Simulation summary

| Crystal | Space group | System | Functional | Result |
|---|---|---|---|---|
| tantalum disilicide (TaSi$_2$) | Fddd, orthorhombic | (001) face, 6.5 Å film | DFT (PBE) | density of states N(E) averaged over approximately E$_F$ ± 0.2 eV 0.946 states/eV per atom |
| 4Hb-tantalum diselenide | - | two-dimensional crystal, 3 layers | DFT (r2SCAN) | density of states N(E) averaged over approximately E$_F$ ± 0.2 eV 0.559 states/eV per atom |
| WMoSi4 | - | (100) film, about 9 Å thick ({110} on the underlying tetragonal axes), with V for the outermost Mo | DFT (PBE) | density of states N(E) averaged over approximately E$_F$ ± 0.2 eV 0.620 states/eV per atom; spin polarization P close to the Fermi level -21.61 %; maximum site-projected spin moment 0.819 μB |
| silicon carbide (SiC) | P6$_3$/mmc, hexagonal | - | DFT (r2SCAN) | density of states N(E) averaged over approximately E$_F$ ± 0.2 eV 0.090 states/eV per atom |
| tantalum monocarbide (TaC) | F$\bar{4}$3m, cubic | (110) face, 10.1 Å film | DFT (r2SCAN) | density of states N(E) averaged over approximately E$_F$ ± 0.2 eV 0.345 states/eV per atom |
| TiVSi$_4$ | F222, orthorhombic | - | revPBE | density of states N(E) averaged over approximately E$_F$ ± 0.2 eV 0.338 states/eV per atom |
| chromium monotelluride (CrTe) | Fm$\bar{3}$m, cubic | (001) face, 11.4 Å film | DFT (PBE) | density of states N(E) averaged over approximately E$_F$ ± 0.2 eV 0.532 states/eV per atom; spin polarization P close to the Fermi level 98.76 %; maximum site-projected spin moment 3.804 μB |
| HfSiTe | P4/nmm | - | DFT (PBE) | density of states N(E) averaged over approximately E$_F$ ± 0.2 eV 0.242 states/eV per atom |